Simulation summary

Task: estimate the PBEsol result for YPdAu4 (space group F-43m, No. 216) (remark: without LO-TO splitting).
Answer: highest phonon wavenumber at q = 0 (without LO–TO splitting) 247 cm-1

Q: What does r2SCAN give for Li2CdThTe4 (space group P2/m, No. 10) (remark: without LO-TO splitting)?
A: The highest phonon wavenumber at q = 0 (without LO–TO splitting) is 251 cm-1.

Q: What does EAM (force field) give for ZrGa2-type TiAl2 (remark: without LO-TO splitting)?
A: The highest phonon wavenumber at q = 0 (without LO–TO splitting) is 399 cm-1.

Q: What does optB86b-vdW give for VMnAl2 (space group F-43m, No. 216) (remark: without LO-TO splitting)?
A: The highest phonon wavenumber at q = 0 (without LO–TO splitting) is 415 cm-1.

Task: estimate the PET-OMat-S (machine-learned potential) result for MnP-type PtGe (space group Pnma, No. 62) (under biaxial strain of +3% in the (001) plane) (remark: without LO-TO splitting).
Answer: highest phonon wavenumber at q = 0 (without LO–TO splitting) 231 cm-1

Q: What does MACE-MPA-0 (machine-learned potential) give for Y2OsAgC (space group P4/mmm, No. 123) (remark: without LO-TO splitting)?
A: The highest phonon wavenumber at q = 0 (without LO–TO splitting) is 707 cm-1.

Task: estimate the SevenNet-0 (machine-learned potential) result for CaAg2GeS4 (space group I222, No. 23) (ε_[100] = +1.5%, uniaxial) (remark: without LO-TO splitting).
Answer: highest phonon wavenumber at q = 0 (without LO–TO splitting) 349 cm-1

Experimentally, ZrO2 (monoclinic, P21/c) at ambient pressure has a highest zone-centre phonon of 757 cm⁻¹ (highest Raman-active mode, Raman spectroscopy).
Q: What does r2SCAN give for monoclinic ZrO2 (space group P21/c, No. 14) (at p = 15 GPa) (remark: without LO-TO splitting)?
A: The highest phonon wavenumber at q = 0 (without LO–TO splitting) is 762 cm-1.